Calculated properties

MgZn3O4 (Pm) / DFT-PBE / volume: 12 Å³ per atom